First-principles data

Formula, Space group, Functional, Onset of strong absorption (10 per μm) [eV], Reflectance at 589 nm [%], Refractive index at 589 nm, Extinction coefficient at 589 nm, Refractive index at 193 nm, Extinction coefficient at 193 nm
CO14, No. 166, rVV10, 3.699, 9.669, 1.903, 0.000, 1.400, 1.020